Within r²SCAN+D4, the (100) Ga₅NP₃As surface (Imm2) (slab thickness = 7.5 Å) is found to have an EA of 4.3 eV. Within HSEsol, a neutral chlorine vacancy (VCl) in a sheet of TiAsCl (supercell size: 36 atoms) (remark: doubtful) is found to have an EA of 3.9 eV. The (010) surface of ZrTiO4 (P21212) (5.1 Å film) was studied in DFT-PBE, where its EA equals 3.8 eV. the (11-20) BaSrF₄ surface (R-3m) (slab thickness = 8.6 Å) was studied in DFT-PBEsol, where its EA equals 0.9 eV. Within DFT-PBE, a (101) film of HfO2 (about 9 Å thick) is found to have an EA of 2.6 eV. the (11-20) hexagonal-diamond germanium surface (slab thickness 8.0 Å, H-passivated) was studied in DFT-PBE, where its EA equals 3.0 eV. Within DFT-PBE, a sheet of Sr2SbPSe6 (remark: doubtful) is found to have an EA of 4.5 eV. Within HSE06@PBE, a thin (110)-oriented layer of ZnSe (zinc selenide) (≈10 Å thick, Se → O substitution at the outermost Se sites) is found to have an EA of 4.6 eV. Within DFT-PBEsol, the (101) surface of rutile TiO2 (P42/mnm) (9.9 Å film) is found to have an EA of 4.6 eV. Experiment gives TiO2 (rutile, P42/mnm) an electron affinity of 4 eV (single crystal, derived from Au barrier height, assuming effective mass 9 m0, Au Schottky barrier). the (0001) corundum-type indium sulfide surface (slab thickness = 5.9 Å) was studied in HSE06+D3(BJ), where its EA equals 4.1 eV. Within DFT (LDA), a sheet of CdGeI4 (Pm) (1 layer) is found to have an EA of 3.8 eV. An ultrathin sheet of WAsBr (P6₃mc) (thickness 1 layer) was studied in PBE0@PBE (remark: doubtful), where its EA equals 4.4 eV.